Within r2SCAN, neutral zirconium on the hafnium site (Zr_Hf) (site 2 of 2) in tetragonal Hf₃ZrN₄ [P4/mmm, #123] (32-atom cell) is found to have a mean outward shift of the defect site's first shell of neighbours of 0.042 Å and a largest shift of a host atom of 0.044 Å.

Within r2SCAN, neutral scandium on the silicon site (Sc_Si) in cubic Sc₄Ir₇Si₆ [Im3̄m, #229] (34-atom cell) is found to have a mean outward shift of the defect site's first shell of neighbours of 0.078 Å and a largest shift of a host atom of 0.376 Å.

A neutral vacancy on the antimony sublattice (V_Sb) in pyrochlore Cd₂Sb₂O₇ (44-atom cell) was studied in PBEsol, where its mean outward shift of the defect site's first shell of neighbours equals -0.122 Å and its largest shift of a host atom equals 0.640 Å.

Within PBE+D3(BJ), a neutral Te vacancy (site 1 of 3) in NbSeTe [Cm] (27-atom cell) is found to have a mean outward shift of the defect site's first shell of neighbours of 0.085 Å and a largest shift of a host atom of 0.161 Å.

A neutral vacancy on the nitrogen sublattice (V_N) (next to 1 Al) in rhombohedral InAlN₂ [R3m, #160] (28-atom cell) was studied in PBE, where its mean outward shift of the defect site's first shell of neighbours equals 0.240 Å and its largest shift of a host atom equals 0.240 Å.

Within PBEsol, neutral lanthanum on the lithium site (La_Li) in tetragonal LiLaIn₆ [P4/mmm, #123] (32-atom cell) is found to have a mean outward shift of the defect site's first shell of neighbours of 0.099 Å and a largest shift of a host atom of 0.115 Å.

Neutral nickel on the manganese site (Ni_Mn) in tetragonal Li₂MnNiO₄ [I4̄m2, #119] (32-atom cell) was studied in PBE, where its mean outward shift of the defect site's first shell of neighbours equals 0.067 Å and its largest shift of a host atom equals 0.076 Å.

A neutral vacancy on the silicon sublattice (V_Si) (site 2 of 3) in orthorhombic Ge₂Si₅C [Pmm2, #25] (32-atom cell) was studied in PBEsol, where its mean outward shift of the defect site's first shell of neighbours equals -0.299 Å and its largest shift of a host atom equals 0.550 Å.

A neutral Zn vacancy in MgZn2As2P4 [P-42m] (36-atom cell) was studied in r2SCAN, where its mean outward shift of the defect site's first shell of neighbours equals 0.399 Å and its largest shift of a host atom equals 1.669 Å.

A neutral Zn vacancy in Mg2CdZnO4 [P3m1] (32-atom cell) was studied in PBEsol, where its mean outward shift of the defect site's first shell of neighbours equals 0.188 Å and its largest shift of a host atom equals 0.233 Å.

Within PBEsol, a neutral vacancy on the carbon sublattice (V_C) in Zr₂AlC MAX phase (32-atom cell) is found to have a mean outward shift of the defect site's first shell of neighbours of 0.062 Å and a largest shift of a host atom of 0.063 Å.

Within r2SCAN+D3(BJ), a neutral S vacancy (site 1 of 8) in HfSn3S8 [Cm] (24-atom cell) is found to have a mean outward shift of the defect site's first shell of neighbours of 0.028 Å and a largest shift of a host atom of 0.564 Å.